At the PBEsol level, the (031) surface of orthorhombic Mg-Co-Ga compound MgCoGa (No. 74) shows a work function of 4.05 eV.
At the r2SCAN level, tetragonal K5Rb2O2Br3 (No. 139) shows a magnetic moment of 0.00 μB/atom.
At the r2SCAN level, LaCu3Ru4O12 (Im-3) shows a shear modulus of 91 GPa and a Young's modulus of 241 GPa.
According to r2SCAN, orthorhombic TiGeSi (No. 43) has a shear modulus of 106.4 GPa and a Young's modulus of 253 GPa.
According to r2SCAN+rVV10, triclinic silver bismuth fluoride (AgBi2F12) (No. 2) has a formation energy of -1.88 eV/atom.
At the derived from diffusion Monte Carlo on cohesion (with LDA's fixed nodes) and from the RPA on formation and cohesion (on r2SCAN's orbitals) level, NaSrPS4 (P21/m) shows a shortfall of the RPA's cohesive energy of 0.10 eV per atom.
At the r2SCAN level, the (01-12) surface of rhombohedral Mn-Ir-Ga compound MnIr2Ga4 (No. 166) shows a work function of 4.24 eV.
According to PBEsol+DMFT at 600 K, monoclinic ruthenium niobium oxide (RuNbO4) (No. 12) (double counting: following, bands: pbesol, kelvin: 600) has a magnetic ions' share of the states at the poorer edge of the gap by DMFT, taken as 0 if there is no gap or a wide band sets it of 0.00 %.
At the r2SCAN level, tetragonal Fe-Co-Al compound Fe2CoAl4 (No. 139) (remark: the magnetic order is undecided) shows a largest atomic moment of 0.65 μB, a magnetisation of 0.00 T, a size of the spin polarisation at Fermi level of 0.00 % and a lead of parallel spins over the best other order of -2 meV per magnetic atom.
At the r2SCAN level, the (112) surface of orthorhombic Nb2NdO6F (No. 74) shows a surface energy of 0.92 J/m2.
According to r2SCAN+U, the (110) surface of orthorhombic indium chromium fluoride (In3CrF6) (No. 58) has an ionization potential of 4.80 eV.
According to r2SCAN, AgZn2GaS4 (Pmn21) has a density of 4.41 g/cm³, an energy above competing phases of 8 meV/atom and a cohesive energy of 3.36 eV/atom.
According to AFQMC on cohesion (with the RPA's size correction), trigonal calcium copper sulfide (CaCu2S2) (No. 164) has a cohesive energy by AFQMC of 4.08 eV per atom and a share of the cohesive energy that comes from correlation of 41 %.
At the r2SCAN level, cubic Cs2B12H12 (No. 202) shows a formation energy of -0.43 eV/atom.
At the r2SCAN level, tetragonal manganese boride (Mn5B3) (No. 140) shows a calculated band gap of 0.00 eV.
At the r2SCAN level, the (011) surface of orthorhombic Nb-Sn compound Nb6Sn5 (No. 71) shows a surface energy of 1.57 J/m2.